DFT results

1. Hf₃Se₂ [I4/mmm], +1.5% uniaxial strain along [110]: rVV10 volume 22.2 Å³ per atom
2. GaAlB₂P₄ [Pm]: PET-OMat-S (machine-learned potential) (remark: without LO-TO splitting) highest Γ-point phonon frequency 710 cm⁻¹
3. SrCaLi₂Sn₂ [P3̄m1]: BEEF-vdW electronic density of states near the Fermi level (within about 0.2 eV) 0.575 states/eV per atom
4. HfZr₅Al₃N₃ [Cm]: DFT (PBEsol) bulk modulus 151 GPa
5. CGe₃ [P4̄m2]: GFN1-xTB (tight binding) (remark: without LO-TO splitting) highest Γ-point phonon frequency 442 cm⁻¹
6. Ti3WAl4 [C2]: HSE06 hybrid DFT (remark: doubtful: it includes the strain energy of another functional's geometry) formation energy -0.27 eV atom⁻¹
7. In₃P₂As [I4̄m2]: DFT (PBEsol) volume 26.3 Å³ per atom
8. SrPbSO₆ [P312]: r2SCAN meta-GGA conduction-band effective mass 0.45 m0
9. BaAlGaSe₄ [Ama2], +1.5% uniaxial strain along [001]: DFT-LDA calculated direct gap Eg,dir 2.345 eV
10. In₂Ga₄AlP₇ [Imm2], -1% uniaxial strain along [100]: HSE06 hybrid DFT calculated band gap 2.11 eV
11. PdTeO₄ [C2/c]: DFT (PBEsol) (remark: doubtful) mh* (harmonic average over directions) 3.437 m0
12. MnSi₂ [P6₂22]: r2SCAN meta-GGA electronic density of states near the Fermi level (within about 0.2 eV) 0.273 states/eV per atom, spin polarization near EF 99.92 %, largest single-site spin moment (m_max) 1.195 Bohr magnetons
13. Sc₆AlGaSi₄ [C2/m], +1.6% biaxial strain in the (001) plane: vdW-DF2 volume 20.2 Å³ per atom
14. Rb₅AgO₂Te [P4/mmm]: MACE-MPA-0 (machine-learned potential) volume 34.8 Å³ per atom
15. TiMo₅ [Cmmm], on the lattice of VMo5: LDA (VWN) calculated band gap 0.00 eV
16. Cu2CdSiSe4 [Pmn21], +1% uniaxial strain along [010]: r2SCAN meta-GGA (remark: without LO-TO splitting) highest Γ-point phonon frequency 410 cm⁻¹